We ran r2SCAN on Au3In3N2Sb2 (P4mm) (in the unit cell of Au3In3N2Bi2) and found that its calculated bandgap is 0.00 eV.